At the r2SCAN meta-GGA level, Sr2NiN2 (strontium nickel nitride) (I4/mmm) shows a number of electrons in occupied 3d states per Ni atom of 8.4, an occupied Ni 3d band centre relative to the VBM of -2.04 eV, a number of electrons in occupied 2p states per N atom of 4.6 and an occupied N 2p band centre relative to the VBM of -1.77 eV.
According to r²SCAN+U, KFePO4 (P2_1/c) has a number of electrons in occupied 3p states per K atom of 6.0, an occupied K 3p band centre relative to the VBM of -12.77 eV, a number of electrons in occupied 3d states per Fe atom of 6.2, an occupied Fe 3d band centre relative to the VBM of -3.43 eV, a number of electrons in occupied 3p states per P atom of 1.1 and an occupied P 3p band centre relative to the VBM of -6.47 eV.
At the r2SCAN meta-GGA level, Na3CeNp2N6 (sodium cerium neptunium nitride) (C2/m) shows a number of electrons in occupied 5d states per Ce atom of 1.7, a DOS-weighted average of E − EF over occupied Ce 5d states of -3.30 eV, a number of electrons in occupied 4f states per Ce atom of 1.0, a DOS-weighted average of E − EF over occupied Ce 4f states of -1.93 eV, a number of electrons in occupied 6d states per Np atom of 1.8 and a DOS-weighted average of E − EF over occupied Np 6d states of -3.66 eV.
According to r²SCAN+U, CsW(PO4)2 (C2/m) has a number of electrons in occupied 5p states per Cs atom of 6.0, an occupied Cs 5p band centre relative to the VBM of -6.46 eV, a number of electrons in occupied 5d states per W atom of 3.2, an occupied W 5d band centre relative to the VBM of -5.31 eV, a number of electrons in occupied 3p states per P atom of 1.1 and an occupied P 3p band centre relative to the VBM of -6.32 eV.
At the r2SCAN meta-GGA level, Ti4Mo2C3S3 (C2/c) shows a number of electrons in occupied 3p states per S atom of 4.6 and a DOS-weighted average of E − EF over occupied S 3p states of -5.41 eV.
According to r2SCAN meta-GGA, the La-Ni-Zn compound La2Ni3Zn (Fmmm) has a number of electrons in occupied 5d states per La atom of 2.4, a DOS-weighted average of E − EF over occupied La 5d states of -2.28 eV, a number of electrons in occupied 4f states per La atom of 0.2, a DOS-weighted average of E − EF over occupied La 4f states of -1.64 eV, a number of electrons in occupied 3d states per Ni atom of 8.9 and a DOS-weighted average of E − EF over occupied Ni 3d states of -1.74 eV.
According to r2SCAN meta-GGA, the Ni-Ir compound Ni2Ir (I4/mmm) has a number of electrons in occupied 3d states per Ni atom of 8.7, a DOS-weighted average of E − EF over occupied Ni 3d states of -2.31 eV, a number of electrons in occupied 5d states per Ir atom of 8.0 and a DOS-weighted average of E − EF over occupied Ir 5d states of -3.68 eV.
At the r2SCAN meta-GGA level, Nb3CuAl3Si2 (niobium copper aluminum silicide) (P-62m) shows a number of electrons in occupied 4d states per Nb atom of 4.6, a DOS-weighted average of E − EF over occupied Nb 4d states of -2.66 eV, a number of electrons in occupied 3d states per Cu atom of 9.7, a DOS-weighted average of E − EF over occupied Cu 3d states of -4.69 eV, a number of electrons in occupied 3p states per Al atom of 2.2 and a DOS-weighted average of E − EF over occupied Al 3p states of -4.49 eV.
At the r2SCAN meta-GGA level, CaO2 (calcium oxide) (Pna2_1) shows a number of electrons in occupied 2p states per O atom of 4.7 and an occupied O 2p band centre relative to the VBM of -2.92 eV.
According to r2SCAN meta-GGA, WGeAs (C2/m) has a number of electrons in occupied 4s states per As atom of 1.6, a DOS-weighted average of E − EF over occupied As 4s states of -11.46 eV, a number of electrons in occupied 4p states per As atom of 3.3 and a DOS-weighted average of E − EF over occupied As 4p states of -4.00 eV.
According to r2SCAN meta-GGA, the Ni-In-Bi compound Ni8In2Bi (P4/mmm) has a number of electrons in occupied 6s states per Bi atom of 1.7, a DOS-weighted average of E − EF over occupied Bi 6s states of -11.78 eV, a number of electrons in occupied 6p states per Bi atom of 3.6 and a DOS-weighted average of E − EF over occupied Bi 6p states of -3.87 eV.
At the r²SCAN+rVV10 level, AgSb2 (silver antimonide) (P-3m1) shows a number of electrons in occupied 4d states per Ag atom of 9.8, a DOS-weighted average of E − EF over occupied Ag 4d states of -5.04 eV, a number of electrons in occupied 5s states per Sb atom of 1.8, a DOS-weighted average of E − EF over occupied Sb 5s states of -9.27 eV, a number of electrons in occupied 5p states per Sb atom of 3.3 and a DOS-weighted average of E − EF over occupied Sb 5p states of -3.19 eV.
According to r2SCAN meta-GGA, Sc8CP3S4 (R-3m) has a number of electrons in occupied 3p states per S atom of 4.8 and a DOS-weighted average of E − EF over occupied S 3p states of -4.97 eV.
At the r²SCAN+rVV10 level, La6RuTe5 (C2/m) shows a number of electrons in occupied 5s states per Te atom of 1.6, a DOS-weighted average of E − EF over occupied Te 5s states of -11.93 eV, a number of electrons in occupied 5p states per Te atom of 4.5 and a DOS-weighted average of E − EF over occupied Te 5p states of -3.65 eV.
At the r2SCAN meta-GGA level, the Ca-Cu-Ag compound Ca3Cu3Ag (C2/m) shows a number of electrons in occupied 3d states per Cu atom of 9.9, a DOS-weighted average of E − EF over occupied Cu 3d states of -2.93 eV, a number of electrons in occupied 4d states per Ag atom of 9.9 and a DOS-weighted average of E − EF over occupied Ag 4d states of -5.31 eV.
At the r2SCAN meta-GGA level, KNa4CuO2S (P4/mmm) shows a number of electrons in occupied 3p states per S atom of 5.4 and an occupied S 3p band centre relative to the VBM of -1.30 eV.